{"compound": "CdMo3S4", "space_group": "P1", "method": "HSE06 hybrid DFT", "calculated smallest direct gap [eV]": 1.79}
{"compound": "Sb5Te4", "space_group": "C2/m", "method": "r2SCAN, for the best-conducting or the mean polarisation", "remark": "above a zero of ε1 at 1.45 eV that is too damped to count", "E_pl of the lowest plasmon mode (best-conducting or average polarization) [eV]": 16.35}
{"compound": "defect chalcopyrite zinc indium selenide", "system": "temperature: 300, bands: hse06, carriers: holes, doping: 19", "method": "AMSET (r2SCAN's bands fitted to HSE06's, with spin-orbit coupling)", "polar optical phonon scattering rate of holes in the pure crystal at room temperature [per ps]": 76.7, "AMSET thermopower at room temperature for 10¹⁹ cm⁻³ hole doping [μV K⁻¹]": 311}
{"compound": "strontium digallide (SrGa2)", "space_group": "P6/mmm, No. 191", "method": "r2SCAN, for the best-conducting or the mean polarisation", "E_pl of the lowest plasmon mode (best-conducting or average polarization) [eV]": 11.76}